DFT results

At the SCAN level, TiSrO$_{3}$ (space group P3m1) shows a calculated smallest direct gap of 2.307 eV. In experiments on TiSrO3 (cubic perovskite), the smallest direct gap is 3.75 eV (Γ-Γ).
According to PET-OMAD-S (machine-learned potential), LiCaAs (space group P-62m) has a volume of 20.3 Å³ per atom.
At the SevenNet-l3i5 (machine-learned potential) level, Ag2BiPO6 (space group R3) (-2.4% uniaxial strain along [0001]) shows a volume of 13.2 Å³ per atom.
At the DFT (LDA) level, GaGe2InTe5 (space group P3m1) shows a formation energy of -0.15 eV per atom.
At the revPBE level, Ti (space group Im-3m) shows a density of states within about 0.2 eV of the Fermi level of 2.384 states/eV per atom and a mean Fermi velocity of 2.901 10⁵ m/s.
According to DFT-r2SCAN, Sr2TiSnO6 (space group I4/m) (+3% uniaxial strain along [001]) has a mean electron effective mass of 0.57 electron masses.
According to rev-vdW-DF2, PtHfSe$_{4}$ (space group P2$_{1}$/m) has a volume of 23.7 Å³ per atom.
At the DFT-PBE level, AlGa$_{2}$As$_{3}$ (space group Cm) (Cm order with 50% unlike pairs) shows a volume of 23.7 Å³ per atom.